DFT results

PtAg3 in I4/mmm was studied in DFT (r2SCAN), where its bulk modulus equals 136 GPa. Within DFT-PBEsol, monoclinic Ru₂As₃P in Pm is found to have a volume of 16.0 Å³ per atom. Within WC, rhombohedral magnesium sulfide MgS₂ in R3̄m is found to have a volume of 20.3 Å³ per atom. Within hybrid DFT (HSE06), copper(II) molybdate-III in P1̄ (+2% biaxial strain parallel to (001)) is found to have a largest spin moment on one atom of 0.757 μB. Within PBEsol+DMFT, monoclinic vanadium tin platinum selenide V₂SnPt₂Se₁₀ in Cm is found to have a largest lasting moment of a d shell in the paramagnet of 1.498 μB, a largest instantaneous moment of a d shell of 2.229 μB and a mass enhancement of the quasiparticles of 2.159. Within SCAN, trigonal intermetallic Sc₃NiZn₂ in P3̄m1 is found to have a density of states within about 0.2 eV of the Fermi level of 0.636 states/eV per atom. Within DFT-PBEsol, Co3IrN in Pm-3m is found to have a density of 12.30 g/cm³, a mean distance to the nearest neighbour of 2.017 Å, a lattice constant a of 3.726 Å and a mean distance from the Co site to its 2 nearest neighbours of 1.863 Å. Within BLYP, tetragonal tantalum palladium antimonide Ta₂PdSb₃ in P4̄m2 (remark: without LO-TO splitting) is found to have a highest zone-center phonon frequency of 176 cm⁻¹. Tl3SeO4F in I4/mcm (on the lattice of K3SeO4F) was studied in DFT (r2SCAN), where its calculated band gap equals 3.05 eV. trigonal cesium scandium manganese bromide CsScMnBr₆ in P312 was studied in PET-OMat-S (machine-learned potential), where its bulk modulus equals 13 GPa. Within DFT (r2SCAN), monoclinic intermetallic MgCd₂Sc₆Pb₃ in C2/m is found to have an elastic Debye temperature of 255.2 K. Within rev-vdW-DF2, Ti2V2C3 in R3m (+2% biaxial strain in the (0001) plane, other dimensions held) is found to have a density of states within about 0.2 eV of the Fermi level of 0.546 states/eV per atom.